## hydroxylated m-HfO2(-111) with terminal and bridging OH coverages of 2.3 and 2.3 nm⁻², Ta atom (in C16H40N4Ta; bonded to 4 N, and to O of the surface) of reacted Ta(NtBu)(NEt2)3 (turned into C16H40N4Ta (with H from the slab, on O)), adsorption density 0.57 nm⁻²
HSE06 ΔSCF on r²SCAN+rVV10 geometries results
remark: its lab check passed, but had no case like this; its calibration, in a metal, may not carry over; other products may be lower; less sure for a transition metal in a compound
E_B(Ta 4f7/2) (adsorbate-free surface E_vac = 0, calibrated to one experimental line): 29.16 eV

## adsorbate-free Ta(110), surface Ta atom (bonded to H and 10 Ta, and to Si of the adsorbate; 0.1 Å above the adsorbate-free surface's top heavy atom; Ta-Ta 2.77 to 3.61 Å, Ta-adsorbate Si 2.54 Å; one of 2 alike) beside reacted Si2H6 (split into H2Si2 (on Ta) and 4 × H (on Ta)), adsorption density 0.81 nm⁻²
r²SCAN ΔSCF on r²SCAN+rVV10 geometries results
remark: its lab check passed, but had no case like this; other products may be lower
Ta 4f7/2 core-level binding energy relative to E_F (calibrated against one experimental peak): 21.84 eV
XPS chemical shift of Ta 4f7/2 from the substrate component: 0.27 eV
initial-state contribution to the substrate-referenced tantalum 4f7/2 binding-energy shift: 0.25 eV
final-state (screening) contribution to the Ta 4f7/2 binding energy shift from the substrate line: 0.02 eV

## distorted form of the adsorbate-free c-TaN(100) surface, surface Ta atom (bonded to 5 N, and to S of the adsorbate; 0.5 Å below the adsorbate-free surface's top heavy atom) beside reacted SOCl2 (split into OS (on Ta) and 2 × Cl (on Ta)), adsorption density 0.65 nm⁻²
PBEsol ΔSCF on r²SCAN+rVV10 geometries results
remark: its lab check passed, but had no case like this; the thin slab distorts; the surface is metastable, as it has a lower form; the slab is probably too thin, so it may be 0.4 eV off; its calibration, in a metal, may not carry over; other products may be lower
Ta 4f7/2 core-level binding energy relative to E_F (calibrated against one experimental peak): 23.53 eV

## amorphous Ta2O5 with 4.7 OH per nm², surface Ta atom (bonded to 5 O, and to Cl of the adsorbate; 1.9 Å below the adsorbate-free surface's top heavy atom) beside reacted HCl (split into Cl (on Ta) and H (on O)), coverage 0.79 per nm²
r²SCAN ΔSCF on r²SCAN+rVV10 geometries results
remark: its lab check passed, but had no case like this; one small patch, and a learned potential made the glass; the surface is metastable, as it has a lower form; its calibration, in a metal, may not carry over; other products may be lower; less sure for a transition metal in a compound
E_B(Ta 4f7/2) (adsorbate-free surface E_vac = 0, calibrated to one experimental line): 31.12 eV

## a-SiO2 functionalized with OH at 4.1 groups/nm², Ta atom (in C6H18N3Ta; bonded to 3 N, and to 2 O of the surface) of the adsorbed product of the step O-H* + O-Ta(NMe2)4* → (O)2Ta(NMe2)3* + HNMe2 (earlier: Ta(NMe2)5 binds at O-H and loses NMe2 as HNMe2), adsorption density 0.69 nm⁻²
HSE06 ΔSCF on r²SCAN+rVV10 geometries results
remark: its lab check passed, but had no case like this; one small patch, and a learned potential made the glass; the surface is metastable, as it has a lower form; its calibration, in a metal, may not carry over; the product may have lower forms; less sure for a transition metal in a compound
E_B(Ta 4f7/2) (adsorbate-free surface E_vac = 0, calibrated to one experimental line): 30.53 eV